First-principles data

The band of the O-C stretch of CH3 bonded to O (one mode per cell) at the reacting site after the step O-HfCl3* + MeOH → O-HfCl2(OMe)* + HCl (earlier: HfCl4 binds at O-H and loses Cl as HCl) on Q³ α-cristobalite SiO2(101) surface (4.9 SiOH nm⁻²) (slab model with a cell area of 1.6 nm²) was studied in r2SCAN+rVV10 (remark: such values missed their lab check in r2SCAN+rVV10; the product may have lower forms), where its ν̃_harm equals 1119 cm-1 and its harmonic band position after H → D exchange equals 1122 cm-1.